Calculated properties

- Ca4BiTe2Br [I4/mmm], at 2 GPa: MACE-MPA-0 (machine-learned potential) lowest optical phonon at the zone centre (negative if imaginary) 56.04 cm⁻¹
- NiAs-type barium monoxide, (112̄0) plane strained biaxially by -2%: r2SCAN lowest optical phonon at the zone centre (negative if imaginary) 83.64 cm⁻¹
- PtCoF₆ [R3̄], (101̄0) plane strained biaxially by -0.8%: HSE06 lowest optical phonon at the zone centre (negative if imaginary) 129.4 cm⁻¹
- Nb₃TaCN₃ [P4mm]: PET-OMat-S (machine-learned potential) lowest optical phonon at the zone centre (negative if imaginary) 78.36 cm⁻¹
- W₄SeTe₇ [Cm], +0.8% strain applied along the [001] axis: r2SCAN+rVV10 lowest optical phonon at the zone centre (negative if imaginary) 21.32 cm⁻¹
- VLuN₂ [P6₃/mmc]: HSE06 lowest optical phonon at the zone centre (negative if imaginary) 80.69 cm⁻¹
- BaPtF6 [R-3m]: optPBE-vdW lowest optical phonon at the zone centre (negative if imaginary) -57.79 cm⁻¹
- AgCoZr₄ [P4/mmm]: HSE06 lowest optical phonon at the zone centre (negative if imaginary) 81.16 cm⁻¹
- RhTlF₆ [R3̄]: PET-MAD-S 1.6+D3(BJ) (machine-learned potential) lowest optical phonon at the zone centre (negative if imaginary) 126.9 cm⁻¹
- ZnMg₃Se₄ [I4̄2m]: PBEsol lowest optical phonon at the zone centre (negative if imaginary) 72.09 cm⁻¹, mean electronic relative permittivity 5.298, long-wavelength refractive index (mean over directions) 2.302, birefringence (extraordinary less ordinary index) 0.001
- PbTe₂ [I4/mcm], under +4.5% shear between [110] and [001]: GFN1-xTB (tight binding) lowest optical phonon at the zone centre (negative if imaginary) -54.90 cm⁻¹
- BaSiP₂O₈ [C2/m], -2% strain applied along the [010] axis: r2SCAN lowest optical phonon at the zone centre (negative if imaginary) 80.09 cm⁻¹, mean electronic relative permittivity 2.716, long-wavelength refractive index (mean over directions) 1.648
- Sr₃Ba₃Te₂Se₄ [C2]: r2SCAN lowest optical phonon at the zone centre (negative if imaginary) 59.03 cm⁻¹, mean electronic relative permittivity 4.953, long-wavelength refractive index (mean over directions) 2.225
- NaLi3Te2 [P-4m2]: PET-MAD-S 1.6+D3(BJ) (machine-learned potential) lowest optical phonon at the zone centre (negative if imaginary) 68.75 cm⁻¹, mean lattice thermal conductivity at 300 K 3.088 W/(m K), lattice thermal conductivity across the c axis at 300 K 3.266 W/(m K), lattice thermal conductivity along the c axis at 300 K 2.732 W/(m K), mean lattice thermal conductivity at 300 K with a single isotope of each element 3.154 W/(m K)
- Sn₅Se₃Te₂ [Immm]: PBEsol lowest optical phonon at the zone centre (negative if imaginary) -42.19 cm⁻¹
- Ga₅RuLa [P4/mmm]: PET-OMAD-S (machine-learned potential) lowest optical phonon at the zone centre (negative if imaginary) 67.95 cm⁻¹
- GaCaH₅ [P2₁], (001) plane strained biaxially by +2%: PBEsol lowest optical phonon at the zone centre (negative if imaginary) 53.67 cm⁻¹
- Pt₅Pd [C2/m]: PET-MAD-S 1.6 (machine-learned potential) lowest optical phonon at the zone centre (negative if imaginary) 60.41 cm⁻¹
- Lu2Sn2O7 [C2/m]: r2SCAN lowest optical phonon at the zone centre (negative if imaginary) 62.56 cm⁻¹, mean electronic relative permittivity 3.480, long-wavelength refractive index (mean over directions) 1.865
- PbTi₂ [P6₃/mmc]: r2SCAN lowest optical phonon at the zone centre (negative if imaginary) 49.33 cm⁻¹
- Zn₂CaSrCl₈ [I4̄], under +1.8% shear between [001] and [110]: PBEsol lowest optical phonon at the zone centre (negative if imaginary) 59.82 cm⁻¹, mean electronic relative permittivity 3.379, long-wavelength refractive index (mean over directions) 1.838
- TiNa₂K₂Te₄ [C222]: PBEsol lowest optical phonon at the zone centre (negative if imaginary) -25.52 cm⁻¹
- Ni2Ge [P63/mmc]: r2SCAN lowest optical phonon at the zone centre (negative if imaginary) 98.20 cm⁻¹
- NaAgGe2H6 [Pm]: PBEsol lowest optical phonon at the zone centre (negative if imaginary) 31.99 cm⁻¹, mean electronic relative permittivity 5.241, long-wavelength refractive index (mean over directions) 2.289
- Na2SbO3F [I4mm]: SevenNet-0 (machine-learned potential) lowest optical phonon at the zone centre (negative if imaginary) 63.12 cm⁻¹
- RhTi₃ [Fm3̄m]: HSEsol (remark: not the ground state) lowest optical phonon at the zone centre (negative if imaginary) 189.4 cm⁻¹
- Hg₄CdS₅ [I4̄]: PET-OMAD-S (machine-learned potential) lowest optical phonon at the zone centre (negative if imaginary) 24.88 cm⁻¹
- zinc sulphide [P6₃mc], +0.5% strain applied along the [11̄00] axis: PBEsol lowest optical phonon at the zone centre (negative if imaginary) 17.54 cm⁻¹
- SiGe4C [P3m1], +0.75% uniaxial strain along [1-100]: LDA lowest optical phonon at the zone centre (negative if imaginary) 67.73 cm⁻¹
- GeSbTe3 [P21/m], at 0.5 GPa: rVV10 lowest optical phonon at the zone centre (negative if imaginary) 34.47 cm⁻¹
- MoHf₃N [Pm3̄m]: SevenNet-0 (machine-learned potential) lowest optical phonon at the zone centre (negative if imaginary) 27.35 cm⁻¹
- KCsH₂S₂ [Pm], +2% equibiaxial strain in (100), other strain components zero: PBEsol lowest optical phonon at the zone centre (negative if imaginary) 34.32 cm⁻¹, mean electronic relative permittivity 2.912, long-wavelength refractive index (mean over directions) 1.706